{"formula": "TiCo", "sg": "Pnma", "case": "(100) surface, 13.0 Å film", "xc": "TASK", "density of states within about 0.2 eV of the Fermi level [states/eV per atom]": 0.716}